C on Si's site with added H near the interface of SiO2 on 4H-SiC(11-20), 0.9 Å into the 4H-SiC from interface 1
functional: HISS
remark: one site in one model; a metastable level in HSE06; its depth differs with its charge; the same calculation in HSE06 missed its lab check
thermodynamic transition level ε(+1/0) relative to the 4H-SiC valence band maximum: 2.44 eV
thermodynamic transition level ε(0/-1) relative to the 4H-SiC valence band maximum: 1.79 eV